Computed values

We ran PBEsol on ruthenium nickel germanide (RuNi3Ge2) (P4mm) and found that its lowest q = 0 optical phonon frequency ν_opt (minus sign if imaginary) is 101.3 cm-1.
We ran r2SCAN on HfNi4Au (F-43m) (remark: without LO-TO splitting) and found that its maximum zone-center phonon frequency (no LO-TO splitting) is 376 cm-1.
When calcium zirconium selenide (Ca6ZrSe8) (Fm-3m) (-1.2% biaxial strain parallel to (111)) is calculated with PET-OMat-S (machine-learned potential), the E_strained − E_unstrained is 2.032 meV per atom and the avg. in-plane stress (+ = tension) is -0.998 GPa.
When LaRu2Ga2 intermetallic (I4/mmm) is calculated with PET-OMAD-S (machine-learned potential) (remark: doubtful: it relaxed to a cell whose proportions differ from the given one's by over 8%), the formation enthalpy is -0.4 eV atom⁻¹.